Calculated properties

| Formula | Space group | Functional | Interband ε2 (3 eV) | Interband ε2 (5 eV) |
|---|---|---|---|---|
| YTaN2 | R-3m | r2SCAN | 2.3 | 2.2 |